Computed values

a-Ru54Ta36C10, prepared by the melt-quenching technique | LDA on PBEsol geometries (remark: a learned potential made the glass) | density of states at the Fermi energy N(EF) 0.75 states/(eV atom)
the aqueous cleavage of the Si-C bond of Si(OH)3-CH2Si(OH)3 (a cluster model of SiC or SiCO) by water, 3 further explicit waters, in pure water, associative path | PBE0-D3(BJ)/SMD//B3LYP-D4 (remark: this method missed its lab check) | Gibbs free energy barrier at 25 °C (largest rise from the reactants or any preceding minimum) 164.0 kJ mol⁻¹ | common logarithm of the transition-state theory (TST) rate per bond per second in pure water at 25 °C -15.9
amorphous In-Zn oxide (In:Zn = 1:2), In atom (bonded to 5 O; 2.68 Å from the defect) at interstitial H (charge +1; as a hydroxyl; nearest metals Zn at 2.4 Å, Zn at 2.5 Å, In at 2.7 Å, In at 2.7 Å and Zn at 3.0 Å) | DFT (r2SCAN) (remark: not checked against measurements; a learned potential made the glass; without the cell's charged background, about 0.2 eV higher per unit of positive charge; with the core hole its sign may differ) | initial-state In 1s core-level binding energy shift relative to the In average in the defect-free film 0.24 eV | initial-state ΔBE(In 1s) vs. the same atom without the defect -0.03 eV
aqueous oxidation of the Si-Si bond of Si(NH2)3-SiH3 (a cluster model of silicon-rich nitride) by peracetic acid, 1 M etchant, +3 explicit H2O, multi-step oxidation | PBE0-D3(BJ)/SMD//B3LYP-D4 (remark: this method missed its lab check) | G_rel of the reactant complex (RC) at 25 °C, with the infinitely separated reactants set to zero 6.2 kJ mol⁻¹ | Gibbs energy of activation Δ‡G for TS1 measured from the isolated reactants (formation of the Si-O bond, 25 °C) 34.3 kJ mol⁻¹ | G_rel of the intermediate (adduct, 25 °C, separated reactants as reference) -22.4 kJ mol⁻¹ | Gibbs free energy of TS2 relative to separated reactants (formation of 2 Si–O bonds, Si–Si and O–O cleavage, 25 °C) -8.1 kJ mol⁻¹ | relative Gibbs energy of the post-reaction complex (25 °C, separated reactants as zero) -581.2 kJ mol⁻¹
2H-WSe2 (P63/mmc) with Re on 12.5% of the W sites (2.0×10²¹ cm⁻³), bulk layered crystal, periodic array of neutral dopants, at the undoped r2SCAN+rVV10 lattice, site symmetry mm2, no spin-orbit coupling | TASK on r2SCAN+rVV10 geometries (remark: not checked against measurements; another form is close in energy, and other methods may prefer it; its carriers are neither clearly free nor bound) | theoretical in-gap impurity band centroid above the valence band edge 1.11 eV | theoretical energy of the in-gap impurity band bottom with respect to the valence band edge 0.68 eV | theoretical upper edge of the in-gap impurity band relative to the VBM 1.54 eV | in-gap impurity band filling 50 % | Re-projected weight of the in-gap impurity band 36 % | fraction of the in-gap impurity band localized on the nearest neighbors of Re 17 %
Al(CH3)3* → Al(CH3)2* + CH3* step on a mixed Al/Co-terminated CoAl(110) slab carrying 6.6 co-adsorbed CO per nm², surface cell area 0.91 nm² | rev-vdW-DF2 (remark: this method puts whole depositions too far uphill; an adsorbed state may be short-lived) | reaction energy relative to isolated adsorbed species, without coadsorbate interactions -1.07 eV
amorphous In-Ga-Zn oxide (In:Ga:Zn = 2:3:1), In atom (bonded to 6 O at 2.12 to 2.31 Å), defect-free, quenched sample 4 | r2SCAN with semicore states (remark: such values missed their lab check, which had only other elements; a learned potential made the glass; the sign means little, as η is near 1) | ¹¹⁵In C_Q -149 MHz
intermediate in the gas-phase ligand metathesis ReF6 + TiCl4 → ReClF5 + TiCl3F, 2S+1 = 2, both reacting bonds (old and new) present | ωB97M-V//ωB97X-D3(BJ) (remark: not checked against measurements; strong spin-orbit coupling is left out) | ΔH_298 with respect to the isolated reactants 41.6 kJ mol⁻¹
gaseous ScCl3(NCMe), name: (acetonitrile)trichloroscandium | binary-encounter-Bethe (BEB) theory on G0W0 levels//ωB97X-D3(BJ) (remark: not checked against measurements) | total electron impact ionisation cross-section at 12 eV 0.588 Å² | total electron impact ionisation cross-section at 15 eV 3.57 Å² | total electron impact ionisation cross-section at 20 eV 8.27 Å² | total electron impact ionisation cross-section at 30 eV 14.7 Å² | total electron impact ionisation cross-section at 50 eV 19.6 Å² | total electron impact ionisation cross-section at 70 eV 20.5 Å²
the reactant complex of the gas-phase silylation ScBr3 + Si2Cl6 → Sc(SiCl3)Br2 + SiBrCl3, singlet | ωB97X-D3(BJ) | entropy relative to the separated reactants at 298 K and 1 bar -165.7 J/(mol K) | length of the additional Sc-Cl bond between the two reactants 2.59 Å | MBO(Sc–Cl) for the additional bond between reactants 1 and 2 0.40 | net Hirshfeld charge on the first reactant moiety -0.29 e
fluorine-passivated Si(100)-2×1 surface with one fluorine atom on each dimer atom, etch step (*Si)2(*SiF)SiF + F2(g) → (*Si)2SiF2 + *SiF2 (F2 breaking the Si-Si dimer bond; doped with As; As in place of a subsurface Si, two bonds from the site), 1.18 nm² surface cell | rev-vdW-DF2//r2SCAN+rVV10 (remark: not checked against measurements; a state is metallic, and so sensitive to the k-mesh; for very heavy doping, and the dopant's effect is uncertain by about 0.1 eV) | reaction energy ΔEr (product relative to isolated reactants) -7.86 eV
amorphous Si4O5N2, reaction Si-O + HCl → Si-Cl + H-O of one molecule with one Si-O bond, at one 1.62 Å bond picked as typical, with the attacked Si bonded to 3 O and 1 N, and the leaving O to 2 Si at an angle of 124° to the bond | r2SCAN+rVV10 (remark: this method missed its lab check on reaction energies; a learned potential made the glass; the attacked bond doesn't fully break) | energy of reaction from the separated gas molecule and glass, negative when energetically favored 1.54 eV